DFT results

Calculations on Pca2₁ ZrO₂ with Ca on 6.25% and Nb on 12.5% of the cation sites (stress-free, one quasi-random Zr26Nb4Ca2O64 cell, single domain, axis 1 the long one and 3 along the polarization as counted from fluorite) with r²SCAN+rVV10 (remark: not checked against measurements) yield a piezoelectric constant e33 of -1.46 C m⁻², a piezoelectric constant e31 of -1.88 C m⁻², a piezoelectric constant e32 of -1.94 C m⁻², a piezoelectric constant e15 of -0.17 C m⁻² and a piezoelectric constant e24 of 1.08 C m⁻².
Calculations on polar orthorhombic (Pca21) HfO2 with Y on 6.25% of the cation sites and H on 3.12% of the anion sites (stress-free, one quasi-random Hf30Y2O62H2 cell, single domain, axis 1 the long one and 3 along the polarization as counted from fluorite) with LDA (remark: not checked against measurements) yield a piezoelectric constant e33 of -1.42 C m⁻², a piezoelectric constant e31 of -1.12 C m⁻², a piezoelectric constant e32 of -1.32 C m⁻², a piezoelectric constant e15 of -0.12 C m⁻² and a piezoelectric constant e24 of 0.66 C m⁻².
Calculations on Pca2₁ ZrO₂ with Al on 3.12% and V on 3.12% of the cation sites (stress-free, one quasi-random Zr30AlVO64 cell, single domain, axis 1 the long one and 3 along the polarization as counted from fluorite) with r²SCAN+rVV10 (remark: not checked against measurements) yield a piezoelectric constant e33 of -1.85 C m⁻², a piezoelectric constant e31 of -2.40 C m⁻², a piezoelectric constant e32 of -2.13 C m⁻², a piezoelectric constant e15 of -0.46 C m⁻² and a piezoelectric constant e24 of 0.98 C m⁻².
With PBEsol, we obtain for La,H-codoped polar orthorhombic HfO₂ (Pca2₁) with La on 6.25% of cation sites and H on 3.12% of anion sites (stress-free, one quasi-random Hf30La2O62H2 cell, single domain, axis 1 the long one and 3 along the polarization as counted from fluorite) (remark: not checked against measurements) a piezoelectric constant e33 of -1.38 C m⁻², a piezoelectric constant e31 of -1.57 C m⁻², a piezoelectric constant e32 of -1.37 C m⁻², a piezoelectric constant e15 of -0.25 C m⁻² and a piezoelectric constant e24 of 0.59 C m⁻².
Calculations on Pca2₁ ZrO₂ with 12.5% Sc on cation sites, compensated by vacancies on 3.12% of O sites ((111) film at 0% biaxial strain, one quasi-random Zr28Sc4O62 cell, single domain, axis 1 the long one and 3 along the polarization as counted from fluorite) with r²SCAN+rVV10 (remark: not checked against measurements; the polar phase is strongly distorted; functionals disagree widely) yield a piezoelectric constant e33 of -0.13 C m⁻².
Calculations on Pca2₁ ZrO₂ with 12.5% Ho on cation sites, compensated by vacancies on 3.12% of O sites (stress-free, one quasi-random Zr28Ho4O62 cell, single domain, axis 1 the long one and 3 along the polarization as counted from fluorite) with r²SCAN (remark: not checked against measurements; a more distorted form of the stress-free polar phase is lower) yield a piezoelectric constant e33 of -0.88 C m⁻², a piezoelectric constant e31 of -0.66 C m⁻², a piezoelectric constant e32 of -1.23 C m⁻², a piezoelectric constant e15 of -0.02 C m⁻² and a piezoelectric constant e24 of 0.77 C m⁻².
Calculations on Al,Cl-codoped polar orthorhombic ZrO₂ (Pca2₁) with Al on 3.12% of cation sites and Cl on 1.56% of anion sites (stress-free, one quasi-random Zr31AlO63Cl cell, single domain, axis 1 the long one and 3 along the polarization as counted from fluorite) with LDA (remark: not checked against measurements) yield a piezoelectric constant e33 of -1.93 C m⁻², a piezoelectric constant e31 of -1.48 C m⁻², a piezoelectric constant e32 of -1.90 C m⁻², a piezoelectric constant e15 of -0.24 C m⁻² and a piezoelectric constant e24 of 0.75 C m⁻².
With r²SCAN+rVV10, we obtain for wurtzite GaN with 16.7% Mg and 16.7% Ti on the cation sublattice ((0001) film at +2% biaxial strain, one quasi-random Ga32Mg8Ti8N48 cell, single domain) (remark: not checked against measurements) a piezoelectric constant e33 of 1.64 C m⁻², a piezoelectric constant e31 of -0.27 C m⁻², a piezoelectric constant e15 of -0.13 C m⁻² and a piezoelectric stress constant e31,f of a clamped thin film of -0.97 C m⁻².
With r²SCAN, we obtain for Pca2₁ ZrO₂ with Sr on 6.25% and Nb on 12.5% of the cation sites (stress-free, one quasi-random Zr26Nb4Sr2O64 cell, single domain, axis 1 the long one and 3 along the polarization as counted from fluorite) (remark: not checked against measurements) a piezoelectric constant e33 of -1.48 C m⁻², a piezoelectric constant e31 of -2.98 C m⁻², a piezoelectric constant e32 of -2.59 C m⁻², a piezoelectric constant e15 of -0.26 C m⁻² and a piezoelectric constant e24 of 1.05 C m⁻².
Calculations on polar orthorhombic (Pca21) Hf0.5Zr0.5O2 with Al on 6.25% of the cation sites and Ta on 6.25% of the cation sites ((001) film at 0% biaxial strain, one quasi-random Hf14Zr14Al2Ta2O64 cell, single domain, axis 1 the long one and 3 along the polarization as counted from fluorite) with r²SCAN (remark: not checked against measurements) yield a piezoelectric constant e33 of -1.61 C m⁻², a piezoelectric constant e31 of -2.79 C m⁻², a piezoelectric constant e32 of -1.88 C m⁻², a piezoelectric constant e15 of -0.50 C m⁻² and a piezoelectric constant e24 of 0.72 C m⁻².